Calculated properties

- amorphous oxide with a metal composition of In:Ga:Zn = 1:2:1, O atom (neighbours Ga at 1.82 Å (which has 4 O), Ga at 1.87 Å (4 O), In at 2.24 Å (6 O); 2.72 Å from the defect) at an O vacancy holding one H (charge +1; as H on metal; the missing O was bonded to 2 Ga and 1 Zn; nearest metals Ga at 1.6 Å, Zn at 2.6 Å, Ga at 2.7 Å, Ga at 2.9 Å and Ga at 3.1 Å): HSE06 ΔSCF on r²SCAN geometries (remark: not checked against measurements; a learned potential made the glass; without the cell's charged background, about 0.2 eV higher per unit of positive charge) O 1s core-level shift (CLS) from the mean O binding energy in the pristine film 0.54 eV
- transition state of the gas-phase protolysis Si(CH3)(N(CH3)2)(NH2)2 + NH3 → Si(N(CH3)2)(NH2)3 + CH4, on the singlet potential energy surface: ωB97X-D3(BJ) Si-C distance (breaking bond) 2.39 Å, Si-C Mayer bond order (breaking bond) 0.53, H-N distance (breaking bond) 1.17 Å, H-N Mayer bond order (breaking bond) 0.56, forming Si–N bond length 1.86 Å, MBO(Si···N) for the bond being formed 0.73
- gas-phase reaction W(CH₃O)F₅ + CH₃OH → W(CH₃O)₂F₄ + HF: transition-state theory with Eckart tunneling on CCSD(T)//ωB97X-D3(BJ) (remark: the same calculation in ωB97M-V missed its lab check on rates; its basis overbinds saddles with such heavy atoms, so the barrier is probably too low) log10 of the bimolecular rate constant in cm³/(molecule·s) at 100 °C (high-pressure limit) -22.3, log10 of the bimolecular rate constant in cm³/(molecule·s) at 200 °C (high-pressure limit) -20.9, log10 of the bimolecular rate constant in cm³/(molecule·s) at 300 °C (high-pressure limit) -19.9, log10 of the bimolecular rate constant in cm³/(molecule·s) at 400 °C (high-pressure limit) -19.2
- clean monoclinic HfO₂(001), ordered monolayer of the thiol C6H5F9S (R-SH → RS* + H*, R = 1H,1H,2H,2H-perfluorohexyl, H* on a surface anion), packing density 1.9 molecules/nm², 1 per supercell: rev-vdW-DF2 (remark: this kind of calculation missed its lab check; includes a rearrangement of the surface) monolayer height, measured from the uncoated surface's highest atom to the molecules' highest atom with H omitted 5.2 Å
- TiSi₂O₆ (amorphous), reaction Si-O + H2O → Si-OH + H-O of one molecule with one Si-O bond, single typical site: bond length 1.61 Å, Si under attack with 4 O neighbors, departing O with 2 Si neighbors and a bond angle of 134°: r²SCAN+rVV10 (remark: a learned potential made the glass; other bonds change too; rough, as the saddle's unstable mode wasn't resolved; the attacked bond doesn't fully break; counted from a lower form of the glass) change in zero-point energy from the isolated gas molecule and empty glass to the transition state 0.09 eV
- the reaction TiCpCl3* → TiCl3* + (Cp)* on Al-terminated γ-TiAl(110) precovered with 19.0 Ti per nm², 1.37 nm² cell: harmonic transition-state theory on rev-vdW-DF2 (remark: this method missed its lab check on clean surfaces' barriers; the surface itself rearranges; the layer rearranges into a lower form than its reference; an adsorbed state may be short-lived; it may split as it lands; the barrier may be far too high, as the path may not begin at the reactant's lowest pose; the path may rise further; only an estimate, as no saddle converged; may be too fast, as any rise to the separated fragments isn't counted) log10(k1/s⁻¹), forward step, T = 200 °C 4.2, log10(k1/s⁻¹), forward step, T = 300 °C 5.7, log10(k1/s⁻¹), forward step, T = 400 °C 6.7
- non-crystalline Ga-Zn oxide of metal composition Ga:Zn = 1:1, O atom (bonded to 1 Ga and 2 Zn; 3.44 Å from the defect) at an O vacancy holding two H (charge +2; as one H on metal and a hydroxyl; the missing O was bonded to 2 Ga and 1 Zn; nearest metals Zn at 1.7 Å, Ga at 1.8 Å, Ga at 3.0 Å, Ga at 3.1 Å and Ga at 3.6 Å): HSE06 on r²SCAN geometries (remark: such values missed their lab check; a learned potential made the glass; includes a lasting rearrangement of the glass) ¹⁷O C_Q 4.29 MHz
- ordered Hf₀.₅Zr₀.₅O₂ (space group #7), Al–F defect pair (Al_Zr–F_O), polar orthorhombic phase, Hf and Zr in alternate (001) planes, charge -2, on the O site with 2 Zr at 2.04 to 2.16 Å and 1 Hf at 2.13 Å, atom: F with 1 Al at 1.92 Å, 1 Hf at 2.40 Å and 1 Zr at 2.47 Å, part of the defect: HSE06 ΔSCF on r²SCAN geometries (remark: such values missed their lab check, which had only other elements) F 1s core-level shift with respect to F_O in the +1 charge state -1.42 eV
- the product complex of the gas-phase silylation HfF4 + Si2Cl6 → Hf(SiCl3)F3 + SiCl3F, singlet: ωB97X-D3(BJ) Si–F separation for the bond created by the reaction 1.62 Å, Mayer bond order for the silicon–fluorine bond established in the course of the reaction 0.94
- amorphous oxide with a metal composition of In:Ga:Zn = 1:3:6, O atom (bonded to 1 Ga and 2 Zn; to 1 Ga and 3 Zn without the defect; 2.73 Å from the defect) at an O vacancy (charge 0; the missing O was bonded to 1 Ga and 3 Zn; nearest metals Ga at 1.6 Å, Zn at 1.7 Å, Zn at 1.8 Å, Zn at 2.7 Å and Zn at 3.0 Å): r2SCAN (remark: such values missed their lab check; a learned potential made the glass) ¹⁷O C_Q 3.21 MHz, asymmetry parameter of the nuclear quadrupole interaction 0.61
- Mg4/Cu(100), most stable configuration found, no reaction with the surface: r²SCAN+rVV10 (remark: this method missed its lab check; the program warned about an electronic state) ΔE for detaching one adatom to infinite separation on the surface 0.14 eV
- the transition state of the gas-phase protolysis Ti(N(CH3)2)4 + (CH3)2NNH2 → Ti(CH3N(CH3)NH)(N(CH3)2)3 + HN(CH3)2, singlet path: ωB97X-D3(BJ) forming H–N bond length 1.34 Å, MBO(H···N) for the bond being formed 0.39
- W(110) surface with a 1/2 ML (2×1) oxygen overlayer in threefold sites, reacted MoO2Cl2 (split into ClMoO2 (on W) and Cl (on W)), θ = 0.88 nm⁻²: r²SCAN on r²SCAN+rVV10 geometries (remark: other products may be lower) work function after adsorption 5.30 eV
- N on O's site in amorphous In-Ga-Zn oxide (In:Ga:Zn = 2:2:1), mean over sites: HSE06 (relaxed in HSE06) (remark: a learned potential made the glass; not checked against measurements, and a related check on crystals missed) effective correlation energy U 0.12 eV
- lanthanum-doped HfO₂, antipolar orthorhombic phase (Pbca), 6.25% of cation sites doped, 1.56% of oxygen sites vacant as compensation, on a (001) polar-phase template at 0% epitaxial strain, in its own energetically favored orientation, one Hf₃₀La₂O₆₃ quasirandom configuration: r²SCAN+rVV10 (remark: not checked against measurements) smallest of the three pseudocubic lattice parameters 5.043 Å, second-longest pseudocubic lattice parameter 5.080 Å, longest cell edge in the pseudocubic setting 5.263 Å
- amorphous oxide with a metal composition of In:Ga:Zn = 1:1:4, Zn atom (neighbours O at 1.91, 1.93 and 2.00 Å; H at 1.75 Å; nearest metal Zn at 2.82 Å; 1.75 Å from the defect) at an O vacancy holding one H (charge -1; as H on metal; the missing O was bonded to 1 In and 3 Zn; nearest metals Zn at 1.7 Å, Zn at 1.9 Å, Zn at 2.0 Å, In at 2.4 Å and Zn at 3.6 Å): HSE06 on r²SCAN geometries (remark: such values missed their lab check; a learned potential made the glass; it may ionize in a larger cell; metals trap two of the electrons, and in HSE06 such forms are almost never as stable as charge +1; includes a lasting rearrangement of the glass) ⁶⁷Zn quadrupole coupling C_Q (eQV_zz/h) -26.9 MHz, asymmetry parameter of the nuclear quadrupole interaction 0.62
- non-crystalline In-Zn oxide of metal composition In:Zn = 1:3, O atom (bonded to 2 In and 2 Zn; 3.09 Å from the defect) at an O vacancy holding one H (charge -1; as H on metal; the missing O was bonded to 1 In and 3 Zn; nearest metals In at 1.5 Å, Zn at 1.8 Å, Zn at 1.9 Å, Zn at 2.2 Å and In at 3.3 Å): r2SCAN (remark: not checked against measurements; a learned potential made the glass; it may ionize in a larger cell; metals trap two of the electrons, and in HSE06 such forms are almost never as stable as charge +1; without the cell's charged background, about 0.2 eV higher per unit of positive charge; with the core hole its sign may differ) O 1s binding energy shift in the initial-state approximation, relative to the O mean in the pristine film 0.10 eV, ΔEB(O 1s, initial state) with respect to the same site in the defect-free cell -0.06 eV
- bixbyite In2O3 (space group Ia-3), Au on In's site, on the In site with 6 O neighbours at a mean 2.18 Å, net spin 0 μB at charge +2 and 1 μB at charge +1: HISS + one-dimensional multiphonon theory with HSE06 coupling (remark: one charge is never the lowest (negative U); the carrier changes its orbital on the way; from an extrapolated curve; other routes probably dominate; such values missed their lab check badly, and real capture can be far faster) direct nonradiative multiphonon electron capture cross section at room temperature, initial charge state +2 6.1e-15 cm²
- Co (space group #225), diffusion of interstitial He, ferromagnetic, 1 bar He, dilute-solution limit, compound formation neglected: RPBE + harmonic transition-state theory (remark: not checked against measurements) log₁₀[Φ/(atoms m⁻¹ s⁻¹)] at 100 °C -48.8, log₁₀[Φ/(atoms m⁻¹ s⁻¹)] at 400 °C -19.6, log₁₀[Φ/(atoms m⁻¹ s⁻¹)] at 800 °C -6.0
- HfSiO4 (space group I41/amd), Si on Hf's site next to Y on Hf's site, charge -2, spin 1/2, about C1 symmetry, nucleus: O with 2 Si at 1.65 to 1.74 Å and 1 Y at 2.32 Å, 1.74 Å from the atom with the most spin: r²SCAN on HSE06 geometries (remark: in a test radical the isotropic part was over 25% off the all-electron value) ¹⁷O A_iso -29.9 MHz, anisotropic ¹⁷O hyperfine coupling constant b (A∥ = a + 2b) -7.34 MHz
- α-cristobalite SiO₂(101) surface with 2.4 trimethylsiloxy and 2.4 OH groups per nm², band of the rock of CH3 bonded to Si (the 2nd highest in wavenumber of 3 such; one mode per cell) at the reacting site before the step O-H* + HfCl4 → O-HfCl3* + HCl, A_cell = 1.6 nm²: r²SCAN+rVV10 (remark: such values missed their lab check in r2SCAN+rVV10; one of several forms of this termination; less sure, as it couples to atoms that were held) harmonic vibrational wavenumber ν̃ 737 cm^-1, harmonic wavenumber ν̃ of the deuterated analogue (D instead of H) 569 cm^-1
- the reaction Al(CH3)2(Cp)* → Al(CH3)(Cp)* + CH3* on Al/Rh-terminated RhAl(110): harmonic transition-state theory on r²SCAN+rVV10//rev-vdW-DF2 (remark: the same calculation in rev-vdW-DF2 missed its lab check on barriers; an adsorbate's ring lies on the surface, and has nearly left its metal) log10(k1/s⁻¹), forward step, T = 200 °C 11.8, log10(k1/s⁻¹), forward step, T = 300 °C 12.0, log10(k1/s⁻¹), forward step, T = 400 °C 12.1, log₁₀(k_−1/s⁻¹), reverse step, per site with θ = 1 for each reacting adsorbate, T = 300 °C 9.1
- zinc blende Al0.67Sc0.33N with Zn on 4.17% of the cation sites and Si on 4.17% of the cation sites, stress-free, one quasi-random Al28Sc16Si2Zn2N48 cell: LDA (remark: not checked against measurements) unit-cell edge length a 4.493 Å
- single F atom adsorbed on clean InP(110): transition-state theory on PBEsol with r²SCAN+rVV10's prefactor (remark: the same calculation in r2SCAN+rVV10 missed its lab check on barriers; the prefactor is assumed, and may be tenfold off) adatom hop rate per path along the easy diffusion direction at 25 °C 2.6e+08 s⁻¹, adatom hop rate per path along the easy diffusion direction at 100 °C 1.7e+09 s⁻¹, adatom hop rate per path along the easy diffusion direction at 250 °C 1.5e+10 s⁻¹, adatom hop rate per path along the easy diffusion direction at 400 °C 4.9e+10 s⁻¹